Simulation summary

Calculations on the aqueous cleavage of the Si-F bond of Si(OSiH3)(OH)2-F (a cluster model of fluorinated SiO2) by water (3 further explicit waters, in pure water, associative path) with B3LYP-D4/C-PCM (remark: this method missed its lab check) yield a rise in G at 25 °C evaluated between the same two points as the ωB97M-V barrier of 68.4 kJ mol⁻¹.
Calculations on non-defect In-O bond near the interface of a-InGaZn4O7 covered by a-Al2O3 (2.0 Å into the amorphous InGaZn4O7 from interface 2, total charge 0, reaction: In-O + H2 → In-H + H-O) with hybrid DFT (HSE06) (remark: one path at one site in one model; not checked against measurements) yield an E_TS − E_IS of 0.67 eV, a barrier height for the reverse reaction of 0.64 eV and a ΔE_rxn of 0.03 eV.
With r2SCAN+rVV10, we obtain for H2 adsorbed on Si(100)-(2×1), with one H on each dimer atom, carrying the product of Si-H* + RuCpEt(CO)2 → Si-RuEt(CO)2* + CpH (1.18 nm² cell) (remark: not checked against measurements; includes a rearrangement of the surface) a molecular adsorption energy (negative if bound) of -0.81 eV.
Calculations on Mo on Zr's site in ZrO2 (Pca21) with DD-RSH-CAM (remark: less sure for a partly filled d or f shell; a charge may not be stable) yield an E(2+/+) - E_VBM of 2.91 eV, an E_CBM - E(2+/+) of 3.56 eV, an E(+/0) - E_VBM of 2.98 eV and an E_CBM - E(+/0) of 3.49 eV.
With r2SCAN ΔSCF on r2SCAN+rVV10 geometries, we obtain for a Cl atom (bonded to Si of the surface) of reacted SiMe3Cl (split into C3H8Si (on N and Si), H (on N) and Cl (on Si)) on bare (0001) β-Si3N4 (coverage 0.67 per nm²) (remark: not checked against measurements; the surface is metastable, as it has a lower form; other products may be lower) a Cl 2p3/2 CLS w.r.t. the Si-bound Cl site of gas-phase TMSCl of -0.55 eV, an initial-state part of the Cl 2p3/2 shift (relative to Cl bonded to Si in gaseous SiMe3Cl) of 0.73 eV and a final-state (screening) part of the Cl 2p3/2 shift (relative to Cl bonded to Si in gaseous SiMe3Cl) of -1.28 eV.
With scalar-relativistic Hartree-Fock, we obtain for an isolated pair of neutral Ru and Ba atoms (lowest electronic state found, spin-unrestricted) (remark: unlike r2SCAN's) a number of spin-up minus spin-down electrons with the atoms 0.7 Å apart of 2, a number of spin-up minus spin-down electrons with the atoms 0.9 Å apart of 2, a number of spin-up minus spin-down electrons with the atoms 1.8 Å apart of 2 and a number of spin-up minus spin-down electrons with the atoms 2 Å apart of 2.
Calculations on gaseous GaF3(py) (name: trifluoro(pyridine)gallium) with ωB97M-V//ωB97X-D3(BJ) yield an energy of the optimised cation (weakly bound fragments) relative to the cation at the neutral geometry of -0.39 eV and a change in anion energy upon geometry optimization from the neutral structure of -0.40 eV.
With detailed balance with unit sticking on r2SCAN+rVV10//rev-vdW-DF2, we obtain for H2 adsorbed on Hf/N-terminated HfN(100) (remark: the same calculation in rev-vdW-DF2 missed its lab check on binding energies; the program warned about an electronic state) a common logarithm of the desorption rate coefficient k_des in s⁻¹ at 200 °C of 11.7, a common logarithm of the desorption rate coefficient k_des in s⁻¹ at 300 °C of 11.9 and a common logarithm of the desorption rate coefficient k_des in s⁻¹ at 400 °C of 12.1.
Calculations on a free-standing (010) nanofilm (thickness 1.84 nm) of nickel monosilicide (Pnma) (11 atomic layers, with 3.5 O atoms/nm² adsorbed in an ordered layer on the top face, 300 K, current along [100]) with RPBE on rescaled r2SCAN geometries (remark: not checked against measurements) yield a ballistic conductance per width G/W at -0.2 eV relative to the Fermi level of 10.1 G₀/nm, a ballistic conductance per width G/W at -0.1 eV relative to the Fermi level of 10.8 G₀/nm, a ballistic conductance per width G/W at +0.1 eV relative to the Fermi level of 12.4 G₀/nm and a ballistic conductance per width G/W at +0.2 eV relative to the Fermi level of 12.5 G₀/nm.
Calculations on gaseous Te(nPr)2 with PBE0-D3(BJ) yield a Te-C bond length (central atom to ligand) of 2.148 Å, an IAO partial charge of the central Te atom of 0.24 e and a central-atom Te charge from Bader charge analysis of 0.38 e.
With DFT (r2SCAN), we obtain for a Zn atom (bonded to 5 O; 3.59 Å from the defect) at an O vacancy holding two H (charge 0; as two H on metals; the missing O was bonded to 1 In, 2 Ga and 1 Zn; nearest metals Zn at 1.9 Å, Ga at 2.0 Å, In at 2.2 Å, Ga at 3.0 Å and Ga at 3.2 Å) in amorphous oxide with a metal composition of In:Ga:Zn = 1:2:1 (remark: not checked against measurements; a learned potential made the glass; includes a lasting rearrangement of the glass; with the core hole its sign may differ) an initial-state Zn 1s core-level shift (CLS) from the mean Zn binding energy in the defect-free film of -0.34 eV and an initial-state ΔBE(Zn 1s) vs. the same atom without the defect of -0.18 eV.
Calculations on the gas-phase dissociation SnMe3(SiCl3)⁺ → SnMe2(SiCl3) + CH3⁺ with ωB97M-V//ωB97X-D3(BJ) (remark: not checked against measurements) yield a reaction energy for dissociation at 0 K of 4.05 eV.
Calculations on the non-polar Pbcn phase of ZrO2 with 18.8% of the cations replaced by Sn (stress-free, one quasi-random Zr26Sn6O64 cell) with HSE06 on r2SCAN+rVV10 geometries (remark: not checked against measurements) yield a theoretical E_g (counting any defect levels) of 5.60 eV.
With r2SCAN+rVV10, we obtain for wurtzite GaN co-doped with Zn (4.17% of cation sites) and Hf (4.17% of cation sites) (stress-free, one quasi-random Ga44Zn2Hf2N48 cell) an average effective coordination number of N of 4.0 and a mean bond length at N sites of 1.952 Å.
With r2SCAN-D4//ωB97X-D3(BJ), we obtain for gaseous NiBr(NH2) (name: amidobromonickel) (remark: not checked against measurements) a vertical electron affinity EA_v of 1.88 eV, an AEA of 1.89 eV and an anion VDE of 1.94 eV.
With LC-ωPBE-D3(BJ)/SMD//B3LYP-D4, we obtain for the aqueous InCl2(H2O)-PH2 + HBr reaction (In–P cleavage, InP cluster model) (3 further explicit waters, etchant at 1 mol/L, its parts already together, a path on which the metal first binds the new group) (remark: this method missed its lab check; includes the metal's uptake of water; the metal may hold too few waters) a ΔG(separated reactants → reactant complex) at 25 °C of 14.2 kJ mol⁻¹, a ΔG‡(TS1) vs. separated reactants (In–Br formation, 25 °C) of 26.5 kJ mol⁻¹, a G_rel of the 1st intermediate (intact bond, new metal-bound group other than H2O, T = 25 °C, referenced to separated reactants) of -17.4 kJ mol⁻¹, a relative Gibbs energy of TS2 (hydrogen transfer, 25 °C, separated reactants as zero) of 19.1 kJ mol⁻¹, a ΔG(IM2) relative to isolated reactants (bond unbroken, new metal-bound group other than H₂O, T = 25 °C) of -33.1 kJ mol⁻¹ and a ΔG(TS3, In–P cleavage) vs. separated reactants at 25 °C of -21.0 kJ mol⁻¹.